Simulation summary

SiICH3(ads) → CH3(ads) + SiI(ads) on Si-terminated t-MoSi2(112) by r2SCAN+rVV10//rev-vdW-DF2 (remark: not checked against measurements; the surface itself rearranges) => reaction energy (each species adsorbed separately) -0.20 eV
the reaction TiH(NH2)* → TiH* + NH2* on N/Ti-terminated TiN(100) by optB88-vdW//rev-vdW-DF2 (remark: this method puts whole depositions too far uphill) => reaction energy (each species adsorbed separately) 1.85 eV
loss of one H atom from adsorbed CH2N to the surface, forming HCN* and H*, on Al-terminated CuAl2(001) (θ phase) by RPBE//rev-vdW-DF2 (remark: not checked against measurements; the surface itself rearranges) => reaction energy (each species adsorbed separately) 0.92 eV
elementary step CH3C(N)NC(CH)O* + * → CH3C(N)N* + CHCO* on Cu(111) by optB88-vdW//rev-vdW-DF2 (remark: not checked against measurements) => reaction energy (each species adsorbed separately) 0.71 eV